First-principles data

Calculations on orthorhombic HfZr2TaSi4 in Pmmm, orthorhombic (at 3 GPa) with DFT (PBE) yield an electronic DOS in a window of about ±0.2 eV centered on the Fermi energy of 0.486 states/eV per atom.
Calculations on hexagonal InBiS2 in P-6m2, hexagonal with DFT (PBE) yield an electronic DOS in a window of about ±0.2 eV centered on the Fermi energy of 0.220 states/eV per atom and an average Fermi velocity of 3.821 10⁵ m/s.
With DFT (PBE), we obtain for hexagonal NbReS4 in P-6m2, hexagonal (at 2 GPa) an electronic DOS in a window of about ±0.2 eV centered on the Fermi energy of 0.722 states/eV per atom.
With LAK, we obtain for FePd2Pt in Pmmm an electronic DOS in a window of about ±0.2 eV centered on the Fermi energy of 0.656 states/eV per atom, an average Fermi velocity of 4.258 10⁵ m/s, a spin polarization near the Fermi level of -56.23 % and a maximum atom-resolved spin moment of 3.425 μB.
Calculations on a sheet of VWS2Se2 with WC yield an electronic DOS in a window of about ±0.2 eV centered on the Fermi energy of 0.471 states/eV per atom.
Calculations on cubic BiTiO3 in Pm-3m, cubic with PBE+rVV10L+U yield an electronic DOS in a window of about ±0.2 eV centered on the Fermi energy of 0.457 states/eV per atom.
Calculations on TaMoN2 in P63/mmc with DFT (PBE) yield an electronic DOS in a window of about ±0.2 eV centered on the Fermi energy of 0.337 states/eV per atom.
With PBE+D3(BJ), we obtain for trigonal MoReS3Se in P3m1, trigonal an electronic DOS in a window of about ±0.2 eV centered on the Fermi energy of 0.489 states/eV per atom, a spin polarization near the Fermi level of 17.51 % and a maximum atom-resolved spin moment of 0.422 μB.
With DFT-LDA, we obtain for tetragonal LiAu6Cd in P4/mmm, tetragonal (+4.5% shear strain between [110] and [001]) (remark: doubtful) an electronic DOS in a window of about ±0.2 eV centered on the Fermi energy of 0.284 states/eV per atom.
With PBEsol+SOC, we obtain for trigonal NbPI in P3m1, trigonal an electronic DOS in a window of about ±0.2 eV centered on the Fermi energy of 0.992 states/eV per atom and an average Fermi velocity of 2.995 10⁵ m/s.
Calculations on rhombohedral Ca2O in R-3m, rhombohedral with DFT-LDA yield an electronic DOS in a window of about ±0.2 eV centered on the Fermi energy of 0.602 states/eV per atom and an average Fermi velocity of 2.341 10⁵ m/s.
With DFT-LDA, we obtain for MoVS2Te2 in P-6m2 an electronic DOS in a window of about ±0.2 eV centered on the Fermi energy of 0.682 states/eV per atom, a spin polarization near the Fermi level of -6.06 % and a maximum atom-resolved spin moment of 0.430 μB.